Computed values

Task: estimate the B2GP-PLYP-D3(BJ)//ωB97X-D3(BJ) result for the gas-phase dissociative electron attachment e⁻ + NHMe → CH3 + NH⁻ (parent molecule: methylaminyl radical) (remark: not checked against measurements).
Answer: thermodynamic threshold (T = 0 K) 2.98 eV

Q: What does B2GP-PLYP-D3(BJ)//ωB97X-D3(BJ) give for the gas-phase dissociative electron attachment e⁻ + Rh(MeCp)(C2H4) → Rh(MeCp)⁻ + C2H4 (remark: not checked against measurements)?
A: The thermodynamic threshold (T = 0 K) is 1.65 eV.

Q: What does r2SCAN-D4//ωB97X-D3(BJ) give for electron-impact ion-pair formation from gas-phase IrOF4 giving O⁺ and IrF4⁻ (remark: not checked against measurements)?
A: The thermodynamic threshold (T = 0 K) is 12.90 eV.

Task: estimate the B2GP-PLYP-D3(BJ)//ωB97X-D3(BJ) result for the gas-phase dissociative ionization e⁻ + GeMe3(CF3) → GeMe2(CF3)⁺ + CH3 + 2 e⁻ (remark: not checked against measurements).
Answer: thermodynamic threshold (T = 0 K) 10.68 eV

Q: What does B2GP-PLYP-D3(BJ)//ωB97X-D3(BJ) give for the SiH3⁻ + AlCl2 fragmentation channel in DEA to gaseous Al(SiH3)Cl2 (remark: not checked against measurements)?
A: The thermodynamic threshold (T = 0 K) is 1.73 eV.

Q: What does B2GP-PLYP-D3(BJ)//ωB97X-D3(BJ) give for the CO⁺ + Pt(C2H4)(CO) + 2e⁻ fragmentation channel of gas-phase Pt(C2H4)(CO)2 under electron impact (remark: not checked against measurements)?
A: The thermodynamic threshold (T = 0 K) is 15.44 eV.

Task: estimate the r2SCAN-D4//ωB97X-D3(BJ) result for the gas-phase dissociative electron attachment e⁻ + MgCl(OEt) → MgCl⁻ + OEt (remark: not checked against measurements; a structure keeps a stray imaginary mode).
Answer: thermodynamic threshold (T = 0 K) 2.36 eV

Q: What does PBE0-D3(BJ)//ωB97X-D3(BJ) give for the gas-phase EI fragmentation pathway B2Br4 + e⁻ → BBr2BBr + Br⁺ + 2e⁻ (parent molecule: diboron tetrabromide) (remark: not checked against measurements)?
A: The thermodynamic threshold (T = 0 K) is 15.60 eV.

Q: What does PBE0-D3(BJ)//ωB97X-D3(BJ) give for the gas-phase dissociative ionization e⁻ + Rh(Me-amd)(CO) → Rh(Me-amd) + CO⁺ + 2 e⁻ (Me-amd: N,N'-dimethylacetamidinato) (remark: not checked against measurements; a ground state's spin is unsure)?
A: The thermodynamic threshold (T = 0 K) is 16.53 eV.

Task: estimate the PBE0-D3(BJ)//ωB97X-D3(BJ) result for the gas-phase dissociative ionization e⁻ + ZnEt(CF3) → ZnEt⁺ + CF3 + 2 e⁻ (remark: not checked against measurements).
Answer: thermodynamic threshold (T = 0 K) 9.95 eV

Task: estimate the PBE0-D3(BJ)//ωB97X-D3(BJ) result for the gas-phase DEA reaction SiHFClBr + e⁻ → SiHFCl + Br⁻ (remark: not checked against measurements).
Answer: thermodynamic threshold (T = 0 K) 0.76 eV

Task: estimate the PBE0-D3(BJ)//ωB97X-D3(BJ) result for electron-impact ion-pair formation from gas-phase SiHF2 giving SiHF⁺ and F⁻ (remark: not checked against measurements).
Answer: thermodynamic threshold (T = 0 K) 11.33 eV

Q: What does B2GP-PLYP-D3(BJ)//ωB97X-D3(BJ) give for electron-impact ion-pair formation from gas-phase TaClBr2 giving TaClBr⁺ and Br⁻ (remark: not checked against measurements; a ground state's spin is unsure)?
A: The thermodynamic threshold (T = 0 K) is 8.50 eV.

Q: What does CCSD(T)//ωB97X-D3(BJ) give for the reaction Zn(NCO)2(g) + e⁻ → Zn(NCO)⁻(g) + NCO(g) (remark: not checked against measurements)?
A: The thermodynamic threshold (T = 0 K) is 2.31 eV.

Q: What does ωB97M-V//ωB97X-D3(BJ) give for the reaction Mo(C2H4)(CO)4(g) + e⁻ → Mo(C2H4)(CO)3⁻(g) + CO⁺(g) + e⁻ (remark: not checked against measurements)?
A: The thermodynamic threshold (T = 0 K) is 14.27 eV.

Task: estimate the B2GP-PLYP-D3(BJ)//ωB97X-D3(BJ) result for the gas-phase ion-pair formation e⁻ + Si(OMe)(OEt) → Si(OEt)⁺ + OCH3⁻ + e⁻ (remark: not checked against measurements).
Answer: thermodynamic threshold (T = 0 K) 9.28 eV

Q: What does ωB97M-V//ωB97X-D3(BJ) give for the gas-phase ion-pair formation e⁻ + Ru(allyl)(cod) → Ru(allyl)⁻ + cod⁺ + e⁻ (cod: 1,5-cyclooctadiene) (remark: not checked against measurements; a ground state's spin is unsure; spin-contaminated; lacks the spin-orbit correction)?
A: The thermodynamic threshold (T = 0 K) is 11.19 eV.

Q: What does CCSD(T)//ωB97X-D3(BJ) give for electron-impact ion-pair formation from gas-phase ZrCl2 giving ZrCl⁺ and Cl⁻ (remark: not checked against measurements)?
A: The thermodynamic threshold (T = 0 K) is 8.40 eV.

Task: estimate the r2SCAN-D4//ωB97X-D3(BJ) result for the gas-phase dissociative electron attachment e⁻ + GaH(PH3) → GaH⁻ + PH3 (remark: not checked against measurements).
Answer: thermodynamic threshold (T = 0 K) 0.02 eV

Q: What does r2SCAN-D4//ωB97X-D3(BJ) give for the reaction RhBr(CO)3(g) + e⁻ → RhBr(CO)2⁻(g) + CO(g) (remark: not checked against measurements)?
A: The thermodynamic threshold (T = 0 K) is -0.95 eV.

Task: estimate the r2SCAN-D4//ωB97X-D3(BJ) result for the gas-phase dissociative ionization e⁻ + TaCl5(thf) → TaCl4(thf) + Cl⁺ + 2 e⁻ (thf: tetrahydrofuran) (remark: not checked against measurements).
Answer: thermodynamic threshold (T = 0 K) 16.91 eV

Task: estimate the r2SCAN-D4//ωB97X-D3(BJ) result for the gas-phase dissociative ionization e⁻ + ZrCl3(NEt2) → ZrCl3 + NEt2⁺ (rearranged) + 2 e⁻ (remark: not checked against measurements).
Answer: thermodynamic threshold (T = 0 K) 8.96 eV

Task: estimate the PBE0-D3(BJ)//ωB97X-D3(BJ) result for the CO⁺ + GaBr3 + 2e⁻ fragmentation channel of gas-phase GaBr3(CO) under electron impact (remark: not checked against measurements).
Answer: thermodynamic threshold (T = 0 K) 14.28 eV

Q: What does PBE0-D3(BJ)//ωB97X-D3(BJ) give for the gas-phase dissociative electron attachment e⁻ + TiEt → Ti⁻ + C2H5 (remark: not checked against measurements)?
A: The thermodynamic threshold (T = 0 K) is 1.81 eV.